DFT results

Task: estimate the LAK + Boltzmann transport with a constant relaxation time result for rock-salt LaSe (r2SCAN-relaxed structure) (remark: the same calculation in r2SCAN missed its lab check on Hall coefficients for a constant mean free path; without dispersion, so weakly bound layers or chains may lie too far apart).
Answer: weak-field ordinary Hall coefficient at 295 K -3.14 ×10⁻¹⁰ m³/C

Q: What does HSE06 + Boltzmann transport with a constant relaxation time give for HfGe2 (space group #63) (r2SCAN cell and atomic positions, with b > a > c) (remark: the same calculation in r2SCAN missed its lab check on Hall coefficients for a constant mean free path; so anisotropic that a polycrystal's value can lie far from the mean)?
A: The low-field ordinary Hall constant at 295 K for a field applied along the a direction (positive if hole-like) is -25.6 ×10⁻¹⁰ m³/C, the ordinary Hall coefficient R0 at 295 K in a weak field parallel to b (negative for electron-like carriers) is -4.52 ×10⁻¹⁰ m³/C, the low-field ordinary Hall coefficient RH at 295 K for B ∥ c is -29.1 ×10⁻¹⁰ m³/C and the direction-averaged ordinary low-field Hall coefficient RH at 295 K (negative for electrons) is -19.7 ×10⁻¹⁰ m³/C.

Task: estimate the PBEsol + Boltzmann transport with a constant mean free path result for La2Ni5C3 (space group #127) (r2SCAN-relaxed structure) (remark: the same calculation in r2SCAN missed its lab check).
Answer: low-field ordinary Hall constant at 295 K for a field applied along the a direction (positive if hole-like) 16.7 ×10⁻¹⁰ m³/C, low-field ordinary Hall coefficient RH at 295 K for B ∥ c 39.1 ×10⁻¹⁰ m³/C and direction-averaged ordinary low-field Hall coefficient RH at 295 K (negative for electrons) 24.2 ×10⁻¹⁰ m³/C

Q: What does LAK + Boltzmann transport with a constant mean free path give for Ru9Zn7Sb8 (space group #225) (r2SCAN-relaxed structure) (remark: the same calculation in r2SCAN missed its lab check; the mean Hall coefficient's sign depends on the scattering that is assumed)?
A: The weak-field ordinary Hall coefficient at 295 K is 0.749 ×10⁻¹⁰ m³/C.

Q: What does HSE06 + Boltzmann transport with a constant mean free path give for YPdZn (space group #189) (r2SCAN-relaxed structure) (remark: the same calculation in r2SCAN missed its lab check; a component's sign depends on the scattering that is assumed; so anisotropic that a polycrystal's value can lie far from the mean)?
A: The low-field ordinary Hall constant at 295 K for a field applied along the a direction (positive if hole-like) is -1.85 ×10⁻¹⁰ m³/C, the low-field ordinary Hall coefficient RH at 295 K for B ∥ c is -0.384 ×10⁻¹⁰ m³/C and the direction-averaged ordinary low-field Hall coefficient RH at 295 K (negative for electrons) is -1.36 ×10⁻¹⁰ m³/C.

Q: What does r2SCAN + spin-orbit coupling + Boltzmann transport with a constant mean free path give for CaSn3 (space group #221) (r2SCAN-relaxed structure) (remark: the same calculation in r2SCAN missed its lab check; the lattice has imaginary phonons at 295 K in one or more functionals)?
A: The weak-field ordinary Hall coefficient at 295 K is 3.62 ×10⁻¹⁰ m³/C.

Task: estimate the r2SCAN + spin-orbit coupling + Boltzmann transport with a constant relaxation time result for BaNi2Si2 (space group #63) (r²SCAN meta-GGA geometry, axes labelled c, a, b from longest to shortest) (remark: the same calculation in r2SCAN missed its lab check on Hall coefficients for a constant mean free path; the mean Hall coefficient's sign depends on the scattering that is assumed).
Answer: low-field ordinary Hall constant at 295 K for a field applied along the a direction (positive if hole-like) 1.20 ×10⁻¹⁰ m³/C, ordinary Hall coefficient R0 at 295 K in a weak field parallel to b (negative for electron-like carriers) 7.89 ×10⁻¹⁰ m³/C, low-field ordinary Hall coefficient RH at 295 K for B ∥ c -4.01 ×10⁻¹⁰ m³/C and direction-averaged ordinary low-field Hall coefficient RH at 295 K (negative for electrons) 1.69 ×10⁻¹⁰ m³/C

Q: What does HSE06 + Boltzmann transport with a constant relaxation time give for La4CoCd (space group #216) (r2SCAN-relaxed structure) (remark: the same calculation in r2SCAN missed its lab check on Hall coefficients for a constant mean free path)?
A: The weak-field ordinary Hall coefficient at 295 K is -19.9 ×10⁻¹⁰ m³/C.